Calculated properties

SG4 gives the (101) surface plane of CuY3Zn2 (#123) (t_film = 6.6 Å) a vacuum work function of 3.55 eV.